Simulation summary

| Crystal | Symmetry | Method | Remark | Longitudinal speed of sound in a polycrystal [km/s] | Transverse speed of sound in a polycrystal [km/s] | Elastic Debye temperature [K] | experimental value |
|---|---|---|---|---|---|---|---|
| Ta₃As | No. 223 | MACE-MPA-0 (machine-learned potential) | - | 5.155 | 2.269 | 295.3 | - |
| Na₆K₃AsP₂ | No. 71 | PBEsol | - | 4.335 | 2.504 | 288.9 | - |
| GaTi₃B | No. 221 | PBEsol | - | 7.397 | 4.507 | 602.6 | - |
| NbW₂C₂Si | No. 38 | PBEsol | - | 5.842 | 2.780 | 402.4 | - |
| Sc2TaTi3Fe6 | I4mm | PBEsol | - | 6.285 | 3.425 | 480.3 | - |
| Hf3NiIr2Cu3Al3 | Imm2 | PBEsol | - | 4.448 | 1.889 | 259.5 | - |
| C3S (Ca₃SiO₅) | No. 215 | rigid-ion Morse (force field) | - | 6.979 | 3.397 | 471.9 | - |
| spinel titanium(IV) sulfide | - | PET-OMAD-S (machine-learned potential) | - | 5.095 | 2.913 | 364.6 | TiS2 (P-3m1): Debye temperature 234 K (calorimetric, from T^3 term below 7 K, low-temperature heat capacity) |
| VTiZrO | No. 71 | r2SCAN | - | 6.601 | 3.447 | 476.6 | - |
| ordered Hf₀.₅Zr₀.₅SnO₄ | No. 71 | PBEsol | - | 6.801 | 3.634 | 521.7 | - |
| BiK₂Cs | No. 225 | PET-OMAD-S (machine-learned potential) | - | 2.294 | 1.355 | 129.6 | - |
| ordered Ta₁.₅Nb₀.₅Ru₃ | No. 38 | PBEsol | - | 5.183 | 2.434 | 328.2 | - |
| Co₄ZrMg | No. 216 | MACE-MPA-0 (machine-learned potential) | - | 5.478 | 2.728 | 381.7 | - |
| Ag₅Sc | No. 216 | HSE06 | - | 3.866 | 1.874 | 234.8 | - |
| Hf₄O | No. 221 | MACE-MPA-0 (machine-learned potential) | - | 3.986 | 2.009 | 256.1 | - |
| BiNaKRb | No. 216 | PBEsol | - | 2.438 | 1.334 | 134.7 | - |
| GaIn₅As₆ | No. 157 | PBEsol | - | 4.105 | 2.216 | 244.9 | - |
| InZnZrHf | No. 139 | HSE06 | - | 3.927 | 1.813 | 224.1 | - |
| WTa₂N₃ | No. 38 | PBEsol | - | 6.532 | 3.728 | 564.7 | - |
| Ca3Y2ScPt6 | C2 | PBEsol | - | 3.641 | 1.797 | 217.3 | - |
| Mg₆Ca₂SrN₆ | No. 162 | PBEsol | - | 7.949 | 4.827 | 667.4 | - |
| ordered Ag₃AuTe₀.₅Se₁.₅ | No. 146 | PBEsol | - | 3.035 | 1.125 | 135.6 | - |
| ordered In₀.₄Ga₀.₆N | No. 44 | r2SCAN | - | 6.535 | 3.572 | 505.2 | - |
| Fe3PtMn2 | Cmmm | PBEsol | doubtful | 5.683 | 3.532 | 514.6 | - |
| Lu₃MgC | No. 221 | PET-OMAD-S (machine-learned potential) | - | 4.157 | 2.471 | 292.6 | - |
| TaNbV10 | C2/m | PBEsol | - | 5.597 | 2.254 | 317.1 | - |
| AuLuBa₂O₆ | No. 225 | PET-MAD-S 1.6+D3(BJ) (machine-learned potential) | - | 5.429 | 3.204 | 435.2 | - |
| L12 trititanium aluminide | - | PBEsol | - | 6.979 | 4.018 | 527.0 | Ti0.75Al0.25 (alloy, α2): Debye temperature 495 K (calorimetric, low-temperature calorimetry) |
| CuWTaTi | No. 216 | PET-MAD-S 1.6 (machine-learned potential) | - | 4.352 | 2.058 | 277.0 | - |
| Al₃Cu₂CoCa₃Sr₃ | No. 8 | PBEsol | - | 3.299 | 1.429 | 155.3 | - |
| half-Heusler BiPtSc | - | PBEsol | - | 3.935 | 2.043 | 241.7 | - |
| Ga₂Ta₃Zr | No. 42 | PBEsol | - | 5.147 | 3.013 | 385.7 | - |